We ran DFT (r2SCAN) on barium manganese germanide (BaMnGe) in P4/nmm, tetragonal (remark: may be too low, without LO-TO splitting) and found that its phonon cut-off frequency ν_max is 201 cm-1.
When CuRu2(P2O7)2 in P-1, triclinic is calculated with DFT (r2SCAN) (remark: may be too low, without LO-TO splitting), the phonon cut-off frequency ν_max is 1141 cm-1.
When SrCuAs in P63/mmc is calculated with DFT (r2SCAN) (remark: may be too low, without LO-TO splitting), the phonon cut-off frequency ν_max is 220 cm-1.
When YZn5 intermetallic in P6/mmm, hexagonal is calculated with DFT (r2SCAN), the phonon cut-off frequency ν_max is 270 cm-1, the arithmetic mean of the phonon frequencies is 141 cm-1, the first-moment Debye temperature is 270 K, the largest phonon band gap is 0 cm-1, the E_ZPE is 26.1 meV/atom and the mass-specific isochoric heat capacity at 298 K is 0.345 J/g·K.
We ran DFT (r2SCAN) on Mg4P6N12Te in I-43m and found that its phonon cut-off frequency ν_max is 1192 cm-1, its arithmetic mean of the phonon frequencies is 559 cm-1, its first-moment Debye temperature is 1072 K, its largest phonon band gap is 60 cm-1, its E_ZPE is 103.9 meV/atom and its mass-specific isochoric heat capacity at 298 K is 0.583 J/g·K.
We ran r2SCAN+rVV10 on 3R-Nb2CS2 and found that its phonon cut-off frequency ν_max is 603 cm-1, its arithmetic mean of the phonon frequencies is 304 cm-1, its first-moment Debye temperature is 582 K, its largest phonon band gap is 146 cm-1, its E_ZPE is 56.5 meV/atom and its mass-specific isochoric heat capacity at 298 K is 0.391 J/g·K.
We ran r2SCAN+U on Cr2SiO4 in Fddd and found that its phonon cut-off frequency ν_max is 1014 cm-1, its highest zone-centre LO frequency is 1004 cm-1, its arithmetic mean of the phonon frequencies is 431 cm-1, its first-moment Debye temperature is 826 K, its largest phonon band gap is 273 cm-1 and its E_ZPE is 80.1 meV/atom.
When Al2SeS2 in C2/m, monoclinic is calculated with r2SCAN+rVV10, the phonon cut-off frequency ν_max is 551 cm-1, the highest zone-centre LO frequency is 551 cm-1, the arithmetic mean of the phonon frequencies is 253 cm-1, the first-moment Debye temperature is 486 K, the largest phonon band gap is 18 cm-1 and the E_ZPE is 47.1 meV/atom.
When YCrO4 in I41/a is calculated with r2SCAN+U, the phonon cut-off frequency ν_max is 900 cm-1, the highest zone-centre LO frequency is 884 cm-1, the arithmetic mean of the phonon frequencies is 383 cm-1, the first-moment Debye temperature is 735 K, the largest phonon band gap is 173 cm-1 and the E_ZPE is 71.3 meV/atom.
When RbTlSiS3 in C2/m, monoclinic is calculated with r2SCAN+rVV10, the phonon cut-off frequency ν_max is 589 cm-1, the highest zone-centre LO frequency is 589 cm-1, the arithmetic mean of the phonon frequencies is 195 cm-1, the first-moment Debye temperature is 374 K, the largest phonon band gap is 90 cm-1 and the E_ZPE is 36.3 meV/atom.
When lanthanum metaborate in C2/c, monoclinic is calculated with DFT (r2SCAN), the phonon cut-off frequency ν_max is 1552 cm-1, the highest zone-centre LO frequency is 1552 cm-1, the arithmetic mean of the phonon frequencies is 595 cm-1, the first-moment Debye temperature is 1142 K, the largest phonon band gap is 33 cm-1 and the E_ZPE is 110.7 meV/atom.
When olivine-type Mn2SiS4 in Pnma is calculated with DFT (r2SCAN), the phonon cut-off frequency ν_max is 574 cm-1, the highest zone-centre LO frequency is 574 cm-1, the arithmetic mean of the phonon frequencies is 236 cm-1, the first-moment Debye temperature is 453 K, the largest phonon band gap is 76 cm-1 and the E_ZPE is 43.9 meV/atom.
We ran DFT (r2SCAN) on Mg2GaSbO6 in R3, rhombohedral and found that its phonon cut-off frequency ν_max is 753 cm-1, its highest zone-centre LO frequency is 753 cm-1, its arithmetic mean of the phonon frequencies is 399 cm-1, its first-moment Debye temperature is 766 K, its largest phonon band gap is 42 cm-1 and its E_ZPE is 74.2 meV/atom.
When tungsten molybdenum telluride (WMoTe4) in P-6m2, hexagonal is calculated with r2SCAN+rVV10, the phonon cut-off frequency ν_max is 293 cm-1, the highest zone-centre LO frequency is 293 cm-1, the arithmetic mean of the phonon frequencies is 152 cm-1, the first-moment Debye temperature is 292 K, the largest phonon band gap is 12 cm-1 and the E_ZPE is 28.3 meV/atom.
We ran DFT (r2SCAN) on barium lanthanum fluoride (BaLa2F8) in C2/m, monoclinic and found that its phonon cut-off frequency ν_max is 443 cm-1, its highest zone-centre LO frequency is 443 cm-1, its arithmetic mean of the phonon frequencies is 214 cm-1, its first-moment Debye temperature is 411 K, its largest phonon band gap is 14 cm-1 and its E_ZPE is 39.9 meV/atom.
We ran DFT (r2SCAN) on ZrIn3 in I4/mmm and found that its phonon cut-off frequency ν_max is 195 cm-1, its arithmetic mean of the phonon frequencies is 118 cm-1, its first-moment Debye temperature is 226 K, its largest phonon band gap is 0 cm-1, its E_ZPE is 21.9 meV/atom and its mass-specific isochoric heat capacity at 298 K is 0.222 J/g·K.
We ran DFT (r2SCAN) on CaAl12Si4O27 in P-3, trigonal and found that its phonon cut-off frequency ν_max is 1064 cm-1, its highest zone-centre LO frequency is 1054 cm-1, its arithmetic mean of the phonon frequencies is 510 cm-1, its first-moment Debye temperature is 979 K, its largest phonon band gap is 0 cm-1 and its E_ZPE is 94.9 meV/atom.
When MnSiF6 in R-3 is calculated with r2SCAN+U, the phonon cut-off frequency ν_max is 842 cm-1, the highest zone-centre LO frequency is 841 cm-1, the arithmetic mean of the phonon frequencies is 361 cm-1, the first-moment Debye temperature is 693 K, the largest phonon band gap is 112 cm-1 and the E_ZPE is 67.2 meV/atom.
We ran DFT (r2SCAN) on AuGeP in C2, monoclinic and found that its phonon cut-off frequency ν_max is 433 cm-1, its arithmetic mean of the phonon frequencies is 211 cm-1, its first-moment Debye temperature is 404 K, its largest phonon band gap is 55 cm-1, its E_ZPE is 39.2 meV/atom and its mass-specific isochoric heat capacity at 298 K is 0.224 J/g·K.
When tantalum hemicarbide in Pnma, orthorhombic is calculated with DFT (r2SCAN), the phonon cut-off frequency ν_max is 720 cm-1, the arithmetic mean of the phonon frequencies is 323 cm-1, the first-moment Debye temperature is 619 K, the largest phonon band gap is 372 cm-1, the E_ZPE is 60.0 meV/atom and the mass-specific isochoric heat capacity at 298 K is 0.158 J/g·K.
When chromium tin selenide (Cr4SnSe8) in F-43m, cubic is calculated with DFT (r2SCAN) (remark: may be too low, without LO-TO splitting), the phonon cut-off frequency ν_max is 289 cm-1.
When zinc beryllium oxide (Zn3BeO4) in I-42m, tetragonal is calculated with DFT (r2SCAN), the phonon cut-off frequency ν_max is 790 cm-1, the highest zone-centre LO frequency is 789 cm-1, the arithmetic mean of the phonon frequencies is 388 cm-1, the first-moment Debye temperature is 745 K, the largest phonon band gap is 112 cm-1 and the E_ZPE is 72.2 meV/atom.
When cesium terbium sulfide (CsTbS2) in R-3m, rhombohedral is calculated with r2SCAN+rVV10, the phonon cut-off frequency ν_max is 292 cm-1, the highest zone-centre LO frequency is 292 cm-1, the arithmetic mean of the phonon frequencies is 152 cm-1, the first-moment Debye temperature is 292 K, the largest phonon band gap is 30 cm-1 and the E_ZPE is 28.3 meV/atom.
When yttrium tungsten boride (YWB4) in Pbam, orthorhombic is calculated with DFT (r2SCAN), the phonon cut-off frequency ν_max is 882 cm-1, the arithmetic mean of the phonon frequencies is 471 cm-1, the first-moment Debye temperature is 904 K, the largest phonon band gap is 96 cm-1, the E_ZPE is 87.7 meV/atom and the mass-specific isochoric heat capacity at 298 K is 0.309 J/g·K.
When sodium hydrosulfide in P2_1/m, monoclinic is calculated with DFT (r2SCAN), the phonon cut-off frequency ν_max is 2641 cm-1, the arithmetic mean of the phonon frequencies is 477 cm-1, the first-moment Debye temperature is 915 K, the largest phonon band gap is 2097 cm-1, the E_ZPE is 88.7 meV/atom and the mass-specific isochoric heat capacity at 298 K is 1.07 J/g·K.
We ran r2SCAN+rVV10 on NaC3H2O3N3·H2O in P-1, triclinic and found that its phonon cut-off frequency ν_max is 3593 cm-1, its highest zone-centre LO frequency is 3593 cm-1, its arithmetic mean of the phonon frequencies is 943 cm-1, its first-moment Debye temperature is 1809 K, its largest phonon band gap is 1277 cm-1 and its E_ZPE is 175.4 meV/atom.
When Ba2Sr2BiSbO in I4mm, tetragonal is calculated with r2SCAN+rVV10, the phonon cut-off frequency ν_max is 355 cm-1, the highest zone-centre LO frequency is 293 cm-1, the arithmetic mean of the phonon frequencies is 116 cm-1, the first-moment Debye temperature is 222 K, the largest phonon band gap is 0 cm-1 and the E_ZPE is 21.6 meV/atom.
When BaZr3O4F6 in Fm-3m, cubic is calculated with DFT (r2SCAN), the phonon cut-off frequency ν_max is 691 cm-1, the arithmetic mean of the phonon frequencies is 320 cm-1, the first-moment Debye temperature is 614 K, the largest phonon band gap is 29 cm-1, the E_ZPE is 59.5 meV/atom and the mass-specific isochoric heat capacity at 298 K is 0.478 J/g·K.
We ran r2SCAN+rVV10 on Cu2Ga2Te3S in C2 and found that its phonon cut-off frequency ν_max is 329 cm-1, its highest zone-centre LO frequency is 329 cm-1, its arithmetic mean of the phonon frequencies is 152 cm-1, its first-moment Debye temperature is 292 K, its largest phonon band gap is 54 cm-1 and its E_ZPE is 28.3 meV/atom.
We ran DFT (r2SCAN) on neodymium metaborate in C2/c, monoclinic and found that its phonon cut-off frequency ν_max is 1570 cm-1, its highest zone-centre LO frequency is 1570 cm-1, its arithmetic mean of the phonon frequencies is 603 cm-1, its first-moment Debye temperature is 1157 K, its largest phonon band gap is 42 cm-1 and its E_ZPE is 112.2 meV/atom.
When barium zinc sulfide (BaZnS2) in Pnma, orthorhombic is calculated with r2SCAN+rVV10, the phonon cut-off frequency ν_max is 388 cm-1, the highest zone-centre LO frequency is 388 cm-1, the arithmetic mean of the phonon frequencies is 165 cm-1, the first-moment Debye temperature is 317 K, the largest phonon band gap is 0 cm-1 and the E_ZPE is 30.7 meV/atom.
We ran DFT (r2SCAN) on SrGaGeH in P3m1 and found that its phonon cut-off frequency ν_max is 1310 cm-1, its highest zone-centre LO frequency is 1294 cm-1, its arithmetic mean of the phonon frequencies is 354 cm-1, its first-moment Debye temperature is 680 K, its largest phonon band gap is 583 cm-1 and its E_ZPE is 65.9 meV/atom.